Calculated properties

monoclinic AgTaBr6 (silver tantalum bromide) (space group C2/m) was studied in r2SCAN+rVV10, where its hole density of states mass equals 2.0 m_e, its effective density of valence states at 300 K equals 7e+19 per cm³ and its distance to the next valence band equals 0.81 eV.